r²SCAN+rVV10 with HSE06 band edges predicts that an orthorhombic OsP2(101)/orthorhombic Sr3Sn2O7(100) heterostructure, fit 2 has a valence offset (film less substrate) of 3.84 eV and a conduction offset (film less substrate) of 1.09 eV.
r²SCAN+rVV10 gives the cubic YMg(110)/rhombohedral PdCoO2(01-12) interface a work of separation of 3.51 J/m², a shortest distance across of 1.93 Å and a contact potential of -1.27 eV.
DFT-r2SCAN predicts that Fe13Ge3 (Pm-3m, #221) has a density of 8.14 g/cm³, an energy above competing phases of 31 meV/atom, a cohesive energy of 4.55 eV/atom and a states at Fermi level of 0.65 per eV per atom.
r²SCAN+rVV10 gives the cubic InSb(110)/orthorhombic CaSc2O4(001) interface a work of separation of 0.660 J/m², a shortest distance across of 2.16 Å and an interface dipole of 0.610 eV.